Calculated properties

formula  space group  case  functional  result
monoclinic ScCu2InO4  C2/m  (001) biaxial strain, ε = -1.5%  MACE-MPA-0 (machine-learned potential)  E_strain 4.136 meV/atom; half-trace of the in-plane stress tensor (compression negative) -3.199 GPa
monoclinic ordered In0.5Ga0.5N  Cm  [001] axis strained uniaxially by +1.5%  PET-OMat-S (machine-learned potential)  E_strain 2.213 meV/atom; stress along the uniaxial loading direction (positive for tension) 3.483 GPa